| Crystal | Symmetry | Case | Method | Result |
|---|---|---|---|---|
| SnSi3 | P-6m2, No. 187 | +1% strain along [0001], no Poisson relaxation | PET-OMat-S (machine-learned potential) | strain energy 1.041 meV/atom; longitudinal stress in uniaxial tension (+) or compression (−) 1.417 GPa |
| C40 chromium disilicide | P6222, No. 180 | (0001) biaxial strain, ε = -3% | DFT (PBEsol) | strain energy 32.83 meV/atom; average in-plane normal stress (+ tensile, − compressive) -16.05 GPa |